DFT results

NiTi2S4 in C2/m by DFT (r2SCAN) → crystal density 4.12 g cm⁻³, energy relative to the most stable decomposition products 8 meV atom⁻¹, crystal binding energy relative to isolated atoms 5.03 eV/atom, density of states at the Fermi level 0.32 per eV per atom
Ti2Co5Al in I41/amd by DFT (r2SCAN) → crystal density 7.06 g cm⁻³, energy relative to the most stable decomposition products 39 meV atom⁻¹, crystal binding energy relative to isolated atoms 4.94 eV/atom, density of states at the Fermi level 0.71 per eV per atom